Calculated properties

According to r²SCAN, Sr₂La₄Sn₃O₂ in I4/mmm, No. 139 has a Sr-4d N(EF) per eV per Sr atom of 0.072, a La-5d N(EF) per eV per La atom of 0.19, a La-4f N(EF) per eV per La atom of 0.045, a Sn-5s N(EF) per eV per Sn atom of 0.005, a Sn-5p N(EF) per eV per Sn atom of 0.33 and an O-2p N(EF) per eV per O atom of 0.007. According to r²SCAN, Y₂FeGe₂ in C2/m, No. 12 has an Y-4d N(EF) per eV per Y atom of 0.58, a Fe-3d N(EF) per eV per Fe atom of 0.79, a Ge-4s N(EF) per eV per Ge atom of 0.012 and a Ge-4p N(EF) per eV per Ge atom of 0.14. At the r²SCAN level, Ti₆CrGa₂ in P-62m, No. 189 shows a Ti-3d N(EF) per eV per Ti atom of 0.71, a Cr-3d N(EF) per eV per Cr atom of 0.20, a Ga-4s N(EF) per eV per Ga atom of 0.011 and a Ga-4p N(EF) per eV per Ga atom of 0.20. According to r²SCAN, La₂Ga₂Ge in C2/m, No. 12 has a La-5d N(EF) per eV per La atom of 0.85, a La-4f N(EF) per eV per La atom of 0.072, a Ga-4s N(EF) per eV per Ga atom of 0.022, a Ga-4p N(EF) per eV per Ga atom of 0.29, a Ge-4s N(EF) per eV per Ge atom of 0.034 and a Ge-4p N(EF) per eV per Ge atom of 0.12. According to r²SCAN, NbRu₂Cu in P4/mmm, No. 123 has a Nb-4d N(EF) per eV per Nb atom of 0.32, a Ru-4d N(EF) per eV per Ru atom of 1.26 and a Cu-3d N(EF) per eV per Cu atom of 0.27. At the r²SCAN level, SrRh₂Sn₄ in Pnma, No. 62 shows a Sr-4d N(EF) per eV per Sr atom of 0.22, a Rh-4d N(EF) per eV per Rh atom of 0.32, a Sn-5s N(EF) per eV per Sn atom of 0.042 and a Sn-5p N(EF) per eV per Sn atom of 0.25. According to r²SCAN, Ru₂Al₉ in P2₁/c, No. 14 has a Ru-4d N(EF) per eV per Ru atom of 0.45 and an Al-3p N(EF) per eV per Al atom of 0.29. According to r²SCAN, NiPd2Ge4 in R-3m has a Ni-3d N(EF) per eV per Ni atom of 0.42, a Pd-4d N(EF) per eV per Pd atom of 0.22, a Ge-4s N(EF) per eV per Ge atom of 0.061 and a Ge-4p N(EF) per eV per Ge atom of 0.31. At the r²SCAN level, CaCoIn₄ in Pmma, No. 51 shows a Ca-3d N(EF) per eV per Ca atom of 0.19, a Co-3d N(EF) per eV per Co atom of 0.53, an In-5s N(EF) per eV per In atom of 0.025 and an In-5p N(EF) per eV per In atom of 0.17. According to r²SCAN, Ti₃Fe₈Si in R3m, No. 160 has a Ti-3d N(EF) per eV per Ti atom of 0.52, a Fe-3d N(EF) per eV per Fe atom of 0.46 and a Si-3p N(EF) per eV per Si atom of 0.42. According to r²SCAN, Ti₂CuZn in P4/mmm, No. 123 has a Ti-3d N(EF) per eV per Ti atom of 1.02, a Cu-3d N(EF) per eV per Cu atom of 0.18 and a Zn-3d N(EF) per eV per Zn atom of 0.011. According to r²SCAN, Ni₃CuGa₂ in P4/mmm, No. 123 has a Ni-3d N(EF) per eV per Ni atom of 0.58, a Cu-3d N(EF) per eV per Cu atom of 0.12, a Ga-4s N(EF) per eV per Ga atom of 0.042 and a Ga-4p N(EF) per eV per Ga atom of 0.25. At the r²SCAN level, HfNi15Sn4 in P4/mmm shows a Hf-5d N(EF) per eV per Hf atom of 0.095, a Ni-3d N(EF) per eV per Ni atom of 0.52, a Sn-5s N(EF) per eV per Sn atom of 0.025 and a Sn-5p N(EF) per eV per Sn atom of 0.11. According to r²SCAN, Sr₃Au₄Zn₂In₂ in P-3m1, No. 164 has a Sr-4d N(EF) per eV per Sr atom of 0.56, an Au-5d N(EF) per eV per Au atom of 0.060, a Zn-3d N(EF) per eV per Zn atom of 0.004, an In-5s N(EF) per eV per In atom of 0.066 and an In-5p N(EF) per eV per In atom of 0.61. At the r²SCAN level, Ni₆Cu₂N in Fm-3m, No. 225 shows a Ni-3d N(EF) per eV per Ni atom of 0.74, a Cu-3d N(EF) per eV per Cu atom of 0.34 and a N-2p N(EF) per eV per N atom of 0.27. At the r2SCAN+rVV10 level, Cu₃WTe₄ in P-43m, No. 215 shows a Cu-3d N(EF) per eV per Cu atom of 0.12, a W-5d N(EF) per eV per W atom of 2.10, a Te-5s N(EF) per eV per Te atom of 0.015 and a Te-5p N(EF) per eV per Te atom of 0.36. At the r²SCAN level, PtZnIn₄ in P4/mmm, No. 123 shows a Pt-5d N(EF) per eV per Pt atom of 0.18, a Zn-3d N(EF) per eV per Zn atom of 0.009, an In-5s N(EF) per eV per In atom of 0.071 and an In-5p N(EF) per eV per In atom of 0.33. According to r2SCAN+rVV10, La3GeSe2 in Immm has a La-5d N(EF) per eV per La atom of 0.47, a La-4f N(EF) per eV per La atom of 0.082, a Ge-4s N(EF) per eV per Ge atom of 0.002, a Ge-4p N(EF) per eV per Ge atom of 0.16 and a Se-4p N(EF) per eV per Se atom of 0.047. According to r²SCAN, MgTaZn₂ in P4/mmm, No. 123 has a Ta-5d N(EF) per eV per Ta atom of 0.67 and a Zn-3d N(EF) per eV per Zn atom of 0.008. According to r²SCAN, AgAu₅Al in P4/mmm, No. 123 has an Ag-4d N(EF) per eV per Ag atom of 0.041, an Au-5d N(EF) per eV per Au atom of 0.075 and an Al-3p N(EF) per eV per Al atom of 0.35. At the r²SCAN level, Nb₃Rh₂Ir₃ in Immm, No. 71 shows a Nb-4d N(EF) per eV per Nb atom of 0.87, a Rh-4d N(EF) per eV per Rh atom of 0.51 and an Ir-5d N(EF) per eV per Ir atom of 0.53. At the r²SCAN level, NiInHfS₃ in P-1, No. 2 shows a Ni-3d N(EF) per eV per Ni atom of 0.64, an In-5s N(EF) per eV per In atom of 0.025, an In-5p N(EF) per eV per In atom of 0.032, a Hf-5d N(EF) per eV per Hf atom of 0.071 and a S-3p N(EF) per eV per S atom of 0.10. According to r²SCAN, GdCu in Pm-3m, No. 221 has a Gd-5d N(EF) per eV per Gd atom of 0.64, a Gd-4f N(EF) per eV per Gd atom of 0.038 and a Cu-3d N(EF) per eV per Cu atom of 0.091. At the r²SCAN level, La₈NiRuRh₂ in P2/m, No. 10 shows a La-5d N(EF) per eV per La atom of 0.96, a La-4f N(EF) per eV per La atom of 0.090, a Ni-3d N(EF) per eV per Ni atom of 0.23, a Ru-4d N(EF) per eV per Ru atom of 0.16 and a Rh-4d N(EF) per eV per Rh atom of 0.14.